DFT results

amorphous InGaZnO4 with a low mass density of 5.24 g cm⁻³, O atom (neighbours Zn at 1.92 Å (which has 3 O), Zn at 2.07 Å (5 O), In at 2.15 Å (5 O), In at 2.18 Å (4 O); 2.98 Å from the defect) at interstitial H (charge -1; as H on metal; nearest metals In at 1.7 Å, Ga at 3.1 Å, Ga at 3.5 Å, Zn at 3.7 Å and Ga at 3.7 Å)
functional: r²SCAN
remark: such values missed their lab check; a learned potential made the glass; usually not the lowest form at this charge
quadrupole coupling C_Q of ¹⁷O: -3.60 MHz
field-gradient asymmetry η: 0.10